Computed values

When hexagonal Pr-Au-Cd compound PrAuCd (space group P6<sub>3</sub>/mmc, no. 194) is calculated with GGA-PBE, the mean atomic volume is 24.4 Å3/atom.
We ran PBE0 on cubic Al<sub>4</sub>AsP<sub>3</sub> (space group P-43m, no. 215) (+0.75% biaxial strain in the (111) plane) and found that its computed direct band gap is 2.632 eV.
We ran GGA-PBE on trigonal GaAl<sub>2</sub>PAs<sub>2</sub> (space group P3m1, no. 156) (+0.5% uniaxial strain along [0001]) and found that its mean atomic volume is 22.9 Å3/atom.
Experiment gives Ni2In3 (P-3m1) a = 4.39, c = 5.3 Å (δ', D5_13). We ran GGA-PBEsol on Ni2In3 (space group P-3m1) and found that its a-axis length is 4.357 Å, its lattice parameter c is 5.273 Å, its calculated density is 8.848 g cm⁻³, its avg. NN distance r<sub>NN</sub> is 2.613 Å, its shortest center-to-vertex distance in the Ni coordination polyhedron is 2.610 Å and its maximum distance from Ni to its first-shell neighbors is 2.922 Å.
When monoclinic Si<sub>3</sub>Ge<sub>5</sub> (space group Cm, no. 8) is calculated with GGA-PBEsol, the Si-site bond length averaged over the 4 nearest neighbours is 2.397 Å.
When hexagonal manganese palladium germanide MnPdGe (space group P-62m, no. 189) (spins ferromagnetic) is calculated with GGA-PBE, the computed bandgap is 0.00 eV.
When rhombohedral GeTiO<sub>3</sub> (space group R-3, no. 148) (-2% biaxial strain in the (0001) plane) is calculated with vdW-DF2, the computed direct band gap is 2.159 eV.
When rhombohedral AgAlOSe (space group R3m, no. 160) is calculated with GGA-PBE, the calculated density is 4.899 g cm⁻³, the avg. NN distance r<sub>NN</sub> is 2.331 Å, the a-axis length is 2.972 Å and the average first-shell bond length around the Ag site is 2.972 Å.
When trigonal Sn<sub>2</sub>ZrS<sub>5</sub>Se (space group P3m1, no. 156) (on the lattice of Sn2PtS5Se) is calculated with rev-vdW-DF2, the avg. NN distance r<sub>NN</sub> is 2.588 Å and the Zr-site bond length averaged over the 6 nearest neighbours is 2.565 Å.
We ran GGA-PBEsol on rhombohedral MgSiPAs (space group R3m, no. 160) (+1.5% biaxial strain in the (0001) plane) and found that its computed bandgap is 0.00 eV.
When cubic platinum nickel silicide PtNiSi (space group F-43m, no. 216) (+3% biaxial strain in the (110) plane) is calculated with GGA-PBEsol, the mean density of states in a window of roughly ±0.2 eV centred on E<sub>F</sub> is 0.452 states/eV per atom, the mean carrier speed at the Fermi energy is 6.164 10⁵ m/s and the mean in-plane normal stress in the tension-positive convention is 4.949 GPa.
When orthorhombic lithium chromium oxide LiCr<sub>3</sub>O<sub>8</sub> (space group Pnnm, no. 58) (spins ferromagnetic) is calculated with GGA-PBEsol, the largest local magnetic moment (spin contribution) is 2.082 μB.
When trigonal barium magnesium phosphide BaMg<sub>2</sub>P<sub>2</sub> (space group P-3m1, no. 164) (+2.25% biaxial strain in the (0001) plane, other dimensions held) is calculated with optB88-vdW, the computed direct band gap is 1.845 eV.
When HfTiVN3 (space group I4mm) is calculated with MACE-MPA-0 (machine-learned potential), the C44 is 94.54 GPa, the ν<sub>H</sub> is 0.292, the longitudinal acoustic velocity (polycrystalline average) is 6.957 km/s, the transverse wave speed c<sub>T</sub> in a polycrystalline solid is 3.768 km/s and the θ<sub>D</sub> from elastic constants is 576.4 K.
As measured, unstrained Ta2O5 (phase not stated) has a density of 8.2 g/cm³ (given as specific gravity). When orthorhombic ditantalum pentoxide (Ta<sub>2</sub>O<sub>5</sub>) (space group Cmmm, no. 65) (+1% biaxial strain in the (100) plane) is calculated with GGA-PBEsol, the a-axis length is 3.822 Å, the unit cell dimension b is 13.14 Å, the lattice parameter c is 3.907 Å, the calculated density is 7.477 g cm⁻³, the avg. NN distance r<sub>NN</sub> is 1.944 Å and the shortest center-to-vertex distance in the Ta coordination polyhedron is 1.911 Å.
We ran HSEsol on orthorhombic scandium barium silver oxide ScBa<sub>2</sub>Ag<sub>3</sub>O<sub>7</sub> (space group Pmmm, no. 47) (at 8 GPa) and found that its computed bandgap is 0.00 eV.
Measurements on unstrained AgInS2 (chalcopyrite, I-42d) find a band gap of 1.9 eV (direct, at unspecified low temperature, electroreflectance). When rhombohedral silver indium disulfide (AgInS<sub>2</sub>) (space group R-3m, no. 166) (on the lattice of AgBiS2) is calculated with SCAN, the computed bandgap is 0.26 eV.
When trigonal Pb<sub>2</sub>MgSe<sub>2</sub>Te (space group P-3m1, no. 164) (+2.4% uniaxial strain along [0001]) is calculated with GGA-PBEsol (remark: doubtful: the gap is so narrow that the bands may be inverted), the m<sub>h</sub>* (harmonic average over directions) is 0.230 m_0.
When orthorhombic barium calcium titanium oxide BaCa<sub>2</sub>Ti<sub>3</sub>O<sub>9</sub> (space group Cmmm, no. 65) (on the lattice of BaSr2Ti3O9) is calculated with GGA-PBEsol, the computed bandgap is 1.74 eV.
When ZrSn3C4 (space group P-43m) (+1% uniaxial strain along [001]) is calculated with GGA-PBEsol (remark: doubtful), the m<sub>h</sub>* (harmonic average over directions) is 0.713 m_0.
We ran GGA-PBE on tetragonal manganese tin germanide Mn<sub>6</sub>SnGe (space group P4/mmm, no. 123) (+1.5% uniaxial strain along [100]) (remark: not the ground state) and found that its lattice parameter c is 3.540 Å, its calculated density is 8.121 g cm⁻³, its avg. NN distance r<sub>NN</sub> is 2.593 Å, its shortest center-to-vertex distance in the Sn coordination polyhedron is 2.695 Å, its maximum distance from Sn to its first-shell neighbors is 2.761 Å and its average transverse strain is -0.503 %.
When cubic Ti<sub>4</sub>CN<sub>3</sub> (space group Pm-3m, no. 221) (at 7.5 GPa) is calculated with GFN1-xTB (tight binding), the mean atomic volume is 9.1 Å3/atom.
We ran r²SCAN on HgSnSTe (space group P4/mmm) and found that its mean atomic volume is 26.8 Å3/atom.
When tetragonal copper indium gallium sulfide Cu<sub>2</sub>InGaS<sub>4</sub> (space group I-4, no. 82) is calculated with GGA-PBEsol, the conduction-band effective mass is 0.08 m_0.
When rhombohedral PbSiCSn (space group R3m, no. 160) is calculated with rev-vdW-DF2, the mean density of states in a window of roughly ±0.2 eV centred on E<sub>F</sub> is 0.284 states/eV per atom.
When La2CoTiO6 (space group P4/mmm) is calculated with GGA-PBEsol (remark: doubtful), the magnetic moment is 0.06 μB per atom.
When InGaAl2N4 (space group P-42m) is calculated with PET-OMat-S (machine-learned potential), the mean atomic volume is 12.1 Å3/atom.
We ran GGA-PBE on orthorhombic tantalum vanadium oxide TaVO<sub>4</sub> (space group Cmmm, no. 65) (on the lattice of TaWO4) and found that its avg. NN distance r<sub>NN</sub> is 1.999 Å and its V-site bond length averaged over the 6 nearest neighbours is 2.025 Å.
We ran PW91 on rhombohedral tantalum niobium nitride TaNb<sub>3</sub>N<sub>4</sub> (space group R-3m, no. 166) and found that its mean density of states in a window of roughly ±0.2 eV centred on E<sub>F</sub> is 0.460 states/eV per atom.
When rhombohedral indium gallium phosphide InGa<sub>3</sub>P<sub>4</sub> (space group R3m, no. 160) (+2.4% uniaxial strain along [1-100]) is calculated with PET-OMat-S (machine-learned potential), the strain energy is 4.263 meV/atom and the uniaxial stress σ (positive in tension) is 2.553 GPa.
When trigonal cadmium mercury zinc selenide CdHgZnSe<sub>3</sub> (space group P3m1, no. 156) is calculated with PET-MAD-S 1.6 (machine-learned potential), the lowest optical phonon frequency at Γ (imaginary shown as negative) is 23.81 cm-1.
When monoclinic PbSiGe<sub>2</sub> (space group Cm, no. 8) (on the lattice of SnSiGe2) is calculated with GGA-PBE, the avg. NN distance r<sub>NN</sub> is 2.474 Å and the Pb-site bond length averaged over the 4 nearest neighbours is 2.675 Å.